First-principles data

Compound & System & Functional & Remark & Result \\
\hline
wurtzite GaN & Mg$_{Ga}$-Zn$_{Ga}$, charge -1, spin 1/2, about C1 symmetry, nucleus: Ga with 4 N at 1.92 to 1.96 Å, 3.64 Å from the atom with the most spin & PBEsol on HSE06 geometries & - & ⁶⁹Ga quadrupole coupling constant -8.04 MHz; net spin within the atom's Voronoi cell -0.001 electrons \\
beta-Ga$_2$O$_3$ & Li$_{Ga}$-Ti$_{Ga}$, charge +1, spin 1, on the Ga site with 4 O at a mean 1.84 Å and the Ga site with 6 O at a mean 2.00 Å, about C1 symmetry, nucleus: Ga with 4 O at 1.82 to 1.89 Å, 1.89 Å from the atom with the most spin & PBEsol on HSE06 geometries & the sign means little, as η is near 1 & ⁶⁹Ga quadrupole coupling constant 18.2 MHz \\